DFT results

monoclinic Na3Ce2CrS6 in C2/m, No. 12
functional: DFT-r2SCAN
field gradient Vzz (Cr): -0.92 ×10²¹ V/m²
field gradient's asymmetry (Cr): 0.42
quadrupole coupling size (Cr): 3.33 MHz
highest NQR line (Cr): 1.71 MHz

monoclinic FeGaCl5 in C2/c, No. 15
functional: r²SCAN+U+rVV10
formation energy: -1.25 eV/atom

tetragonal YIrPdSi2 in I-4m2, No. 119, 193Ir Mössbauer spectroscopy
functional: DFT-r2SCAN
isomer shift against Ir metal (Ir): -0.13 mm/s

orthorhombic CeY2PuO8 in Pmmm, No. 47
functional: r²SCAN+U
mean Bader charge (Ce): 2.42 e
mean Bader charge (Y): 2.27 e
mean Bader charge (Pu): 2.70 e
mean Bader charge (O): -1.21 e

rhombohedral Ca2MgZn16 in R3m, No. 160
functional: DFT-r2SCAN
permittivity at 633 nm (ε1): -12
permittivity at 633 nm (ε2): 31

orthorhombic TaNb6V in Cmmm, No. 65
functional: DFT-r2SCAN
formation energy: 0.02 eV/atom

orthorhombic CaNiTa2N4 in Cmcm, No. 63
functional: DFT-HSE06
computed band gap with spin-orbit coupling: 0.00 eV

tetragonal ScHf2Al2 in P4/mbm, No. 127
functional: DFT-r2SCAN
resistivity times mean free path along worst axis: 24.0 ×10⁻¹⁶ Ω m²
spin polarisation of current: 12 %

tetragonal Ac2Sc2Ge2C in I4/mmm, No. 139
functional: DFT-r2SCAN
interband ε2 (0.5 eV): 20
interband ε2 (0.75 eV): 18
interband ε2 (1 eV): 15
interband ε2 (1.25 eV): 22
interband ε2 (1.5 eV): 27
interband ε2 (2 eV): 13

monoclinic SbTe3 in C2/m, No. 12
functional: r²SCAN+rVV10
states at the Fermi level per eV per atom of its element (Sb 5s): 0.061
states at the Fermi level per eV per atom of its element (Sb 5p): 0.37
states at the Fermi level per eV per atom of its element (Te 5s): 0.034
states at the Fermi level per eV per atom of its element (Te 5p): 0.55

cubic ScGe3 in Pm-3m, No. 221
functional: DFT-r2SCAN
unscreened plasma energy of free electrons: 8.57 eV
lowest plasmon: 16.65 eV
plasmonic quality −ε1/ε2 at 633 nm: 0.81
sunlight absorbed by an opaque piece: 23 %
daylight through a 10 nm film: 13 %
mean interband ε2 from 800 to 2500 nm: 48

monoclinic Rb3CdFe2F9 in C2, No. 5
functional: r²SCAN+U
energy above hull: 1 meV/atom
density: 4.69 g/cm³

orthorhombic Sr3Au4 in Immm, No. 71
functional: DFT-r2SCAN
plasma frequency: 3.98 eV
rms Fermi velocity: 6.24 ×10⁵ m/s
resistivity times mean free path: 21.9 ×10⁻¹⁶ Ω m²
lowest plasma frequency: 3.68 eV
highest plasma frequency: 4.47 eV
resistivity times mean free path along best axis: 17.5 ×10⁻¹⁶ Ω m²

Ca4SbTe2I in I4/mmm
functional: r²SCAN+rVV10 shifted to the HSE06 gap
refractive index at long wavelengths: 2.53
electronic permittivity: 6.41
refractive index at 589 nm: 2.91
birefringence at long wavelengths: 0.011
birefringence at 589 nm: 0.069
onset of direct absorption at 1 per μm: 1.98 eV

tetragonal YAg2Ge2 in I4/mmm, No. 139
functional: DFT-r2SCAN
quadrupole coupling size (Ge): 22.3 MHz
highest NQR line (Ge): 3.71 MHz

Bi12VO20 in I23
functional: r²SCAN+U
plasma frequency: 1.39 eV
rms Fermi velocity: 2.25 ×10⁵ m/s
resistivity times mean free path: 65.5 ×10⁻¹⁶ Ω m²

VFeCoGe in F-43m
functional: DFT-r2SCAN
elastic constant (C11): 292 GPa
elastic constant (C12): 178 GPa
elastic constant (C44): 133 GPa

triclinic BaNb2F12 in P1, No. 1
functional: DFT-r2SCAN
formation energy: -3.56 eV/atom

tetragonal Sr2Ca4Bi3F2 in I4/mmm, No. 139
functional: r²SCAN+rVV10
interband ε2 (0.5 eV): 9.7
interband ε2 (0.75 eV): 4.0
interband ε2 (1 eV): 4.2
interband ε2 (1.25 eV): 4.6
interband ε2 (1.5 eV): 1.8
interband ε2 (2 eV): 1.1

Nd2TiO5 in Pnma
functional: DFT-r2SCAN
bulk over shear modulus: 2.27
longitudinal sound speed: 6.10 km/s
transverse sound speed: 3.21 km/s
mean sound speed: 3.59 km/s
Debye temperature: 435 K
minimum lattice thermal conductivity: 1.2 W/(m K)

monoclinic RbPb2IO6 in P21/c, No. 14
functional: r²SCAN shifted to the HSE06 gap
refractive index at long wavelengths: 2.04
electronic permittivity: 4.15
refractive index at 589 nm: 2.10
birefringence at long wavelengths: 0.042
birefringence at 589 nm: 0.046
Abbe number: 23

tetragonal La2TiPd3Sb4 in P-4m2, No. 115
functional: DFT-r2SCAN
site moments (La): 0.11 μB
site moments (Ti): 1.09 μB

Na8TiP4 in Fd-3m
functional: DFT-r2SCAN
electron density of states mass: 12 m_e
effective density of conduction states at 300 K: 1e+21 per cm³
distance to the next conduction band: 0.00 eV
hole mass: 1.6 m_e
hole density of states mass: 3.0 m_e
effective density of valence states at 300 K: 1.3e+20 per cm³

monoclinic Na2MnF5 in P21/c, No. 14
functional: r²SCAN+U shifted to the HSE06 gap
refractive index at long wavelengths: 1.44
electronic permittivity: 2.06
refractive index at 589 nm: 1.45
birefringence at long wavelengths: 0.071
birefringence at 589 nm: 0.076
Abbe number: 56

hexagonal Ca10V3O12(PO4)3F2 in P-6, No. 174
functional: DFT-r2SCAN
mean Bader basin volume (Ca): 11.9 Å³
mean Bader basin volume (V): 7.3 Å³
mean Bader basin volume (P): 2.8 Å³
mean Bader basin volume (O): 15.1 Å³
mean Bader basin volume (F): 17.8 Å³

Sc2IrPd3Ge4 in P-4m2
functional: DFT-r2SCAN
unscreened plasma energy of free electrons: 4.05 eV
least unscreened plasma energy over polarisations: 3.87 eV
lowest plasmon: 16.89 eV
plasmonic quality −ε1/ε2 at 633 nm: 0.10
sunlight absorbed by an opaque piece: 42 %
daylight through a 10 nm film: 24 %

rhombohedral RbCeIn2I6 in R3, No. 146
functional: r²SCAN+U
hole mass (in the ab plane): 0.78 m_e
hole mass (along c): 1.1 m_e

Ca(SH)Br in P63mc
functional: r²SCAN+rVV10 shifted to the HSE06 gap
refractive index at long wavelengths: 1.80
electronic permittivity: 3.24
refractive index at 589 nm: 1.84
birefringence at long wavelengths: 0.017
birefringence at 589 nm: 0.022
Abbe number: 31

tetragonal La2Ir3AuSn4 in P-4m2, No. 115
functional: DFT-r2SCAN
plasma frequency: 3.91 eV
rms Fermi velocity: 4.89 ×10⁵ m/s
resistivity times mean free path: 16.5 ×10⁻¹⁶ Ω m²
lowest plasma frequency: 1.96 eV
highest plasma frequency: 4.58 eV
resistivity times mean free path along best axis: 12.0 ×10⁻¹⁶ Ω m²

orthorhombic GaSbS in Cmc21, No. 36
functional: r²SCAN+rVV10
plasma frequency: 5.29 eV
rms Fermi velocity: 13.9 ×10⁵ m/s
resistivity times mean free path: 24.9 ×10⁻¹⁶ Ω m²
highest plasma frequency: 6.52 eV
resistivity times mean free path along best axis: 15.7 ×10⁻¹⁶ Ω m²

tetragonal La2Fe2O3S2 in I4/mmm, No. 139
functional: DFT-HSE06
computed band gap: 3.05 eV

triclinic C16H15CdClN2O2S in P-1, No. 2
functional: r²SCAN+rVV10
volume: 10.8 Å³/atom